formula & space group & system & theory & remark & result & expt. \\
\hline
Fe2O3 & Pmma & couplings: orders-hse06, transition: Néel, kelvin: 300 & HSE06 fit to orders, Monte Carlo & classical, and 1120 K with the quantum factor & T_N from exchange constants fitted to HSE06 energies of spin configurations 799 K & Fe2O3 (phase not stated): Néel temperature = 675 °C (printed as Curie temperature) \\
Mn3Al2 & R3 & - & DFT-r2SCAN & - & ΔE$_{f}$ -0.14 eV/atom & - \\
Pd$_{9}$Te & #129 & - & DFT-r2SCAN & the magnetic order is undecided & net magnetization 0.00 μB/atom & - \\
ordered Mg$_{0.5}$Zn$_{0.5}$Be$_{2}$N$_{2}$ & #10 & - & DFT-HSE06 & - & calculated E$_{g}$ 4.94 eV & - \\
SrCaMoO$_{5}$ & #33 & - & DFT-r2SCAN & - & ΔE$_{f}$ -2.82 eV/atom & - \\
pyrite-type NiS2 & Pa-3 & double counting: fixed, kelvin: 600 & PBEsol+DMFT at 600 K with a fixed double counting, paramagnetic & - & mass enhancement m*/m from DFT+DMFT 1.90; Sommerfeld constant per formula unit calculated within DMFT 8.8 mJ/(mol K²); largest long-lived local moment along one axis in paramagnetic DMFT 0.50 Bohr magnetons; highest DMFT-calculated instantaneous local moment along the quantization axis 1.14 Bohr magnetons & - \\
Sn3Si3Bi & P3m1 & - & DFT-r2SCAN & - & mass density 5.26 g/cm^3; energy above the lowest-energy combination of other phases 131 meV per atom; cohesive energy 3.59 eV/atom & - \\
Ca$_{2}$TiO$_{4}$ & #55 & (101) face & DFT-r2SCAN & - & surface energy γ 0.92 J m-2 & - \\
Ho$_{4}$Ga$_{2}$AlSi$_{2}$ & #12 & - & DFT-r2SCAN & - & mass density 7.65 g/cm^3; energy above the lowest-energy combination of other phases 29 meV per atom; D(E$_{F}$) 0.61 per eV per atom & - \\
CaSnCl$_{6}$ & #148 & - & DFT-r2SCAN & - & net magnetization 0.00 μB/atom & - \\
Y$_{2}$TiAl & #143 & - & DFT-r2SCAN & - & ΔE$_{f}$ -0.14 eV/atom & - \\
LiB2C5N & Pnma & - & a learned potential, on a structure that the potential relaxed and DFT didn't & - & volume of the MLFF-optimized structure without DFT optimization 8.86 Å3/atom; E$_{f}$ (MLIP energy and geometry, not DFT-relaxed) -0.346 eV/atom; MLIP energy above competing phases (MLIP-relaxed structure, no DFT relaxation) 107 meV per atom & - \\